r²SCAN+U run on PbNiPuO6 (#163) finished: mean atomic volume = 12.6 Å3/atom